Calculated properties

Antisite Zn on the Te sublattice in ZnTe was studied in r2SCAN+rVV10 with HSE06 band edges, where its charge-state transition level (2+/1+) referenced to the VBM equals 0.57 eV, its charge-state transition level (2+/1+) under the CBM equals 1.75 eV, its charge-state transition level (1+/0) referenced to the VBM equals 0.90 eV, its charge-state transition level (1+/0) under the CBM equals 1.42 eV, its charge-state transition level (0/1-) referenced to the VBM equals 1.28 eV and its charge-state transition level (0/1-) under the CBM equals 1.04 eV.